PBE gives the (110) surface of ZrPtGe in F-43m (6.5 Å film) (remark: doubtful: it includes the strain energy of another functional's geometry) a γ_surf of 1.87 J m-2. HSE06@PBE predicts that the (100) surface of GeSi3 in Pmn21 (11.6 Å film, hydrogen-capped) has a calculated smallest direct gap of 1.567 eV. HSE06 predicts that the Sb_{S} defect (site 3 of 4) in SnZrS4 in P3m1 (x_Sb = 2.78%) has a calculated widest band gap in the vicinity of the Fermi level of 0.658 eV, a calculated HOMO-LUMO gap of 0.394 eV, a total magnetic moment per cell of 1 Bohr magnetons and a maximum local spin moment of 0.285 Bohr magnetons. PET-MAD-S 1.6 (machine-learned potential) gives Zn2Cd2S3Te in P3m1 an elastic stiffness constant C44 of 16.41 GPa and a Poisson's ratio (Voigt–Reuss–Hill average) of 0.344. vdW-DF-cx predicts that a sheet of GeBiSbTe4 in R3m (1 layer) (remark: doubtful) has an IP of 5.31 eV. PBE predicts that trigonal BaSi2 in P-3m1 has a DOS near EF (about ±0.2 eV) of 0.342 states/eV per atom and an average Fermi velocity of 5.686 10⁵ m/s. r2SCAN predicts that the (010) surface plane of WHfO4 in Pmmm (thickness t = 17.1 Å) has a work function Φ of 3.25 eV. PBEsol gives the (10-10) surface plane of molybdenum diboride in P6_3/mmc (thickness t = 10.1 Å) a DOS near EF (about ±0.2 eV) of 0.304 states/eV per atom. WC predicts that the (11-20) surface plane of AgCo in R-3m (thickness t = 8.1 Å) (remark: doubtful: it includes the strain energy of another functional's geometry) has a γ_surf of 1.55 J m-2. LDA gives SnSb2Se2Te2 in R3m a lowest optical phonon frequency at Γ (imaginary shown as negative) of 40.12 1/cm. HSE06@PBE gives SnGeSi6O16 in Fmmm a calculated bandgap of 5.30 eV. PBEsol predicts that the B_{C} defect in Nb2CSn MAX phase (site fraction 1/8) (remark: doubtful) has a substitution energy E_sub of 0.12 eV.